CuPS (Pnma), Se substituting for P, 1 in 8; DFT (r2SCAN); unit-cell parameter a 11.07 Å; length of lattice vector b 3.735 Å; unit-cell parameter c 5.135 Å; average distance from the dopant site to its 4 nearest neighbors 2.416 Å; volume change per atom 2.315 %